Calculated properties

* perovskite-type Rh₃ScB, neutral Rh vacancy (V_Rh), 35-atom supercell, referenced to the pure elements: DFT-PBEsol defect formation energy 1.26 eV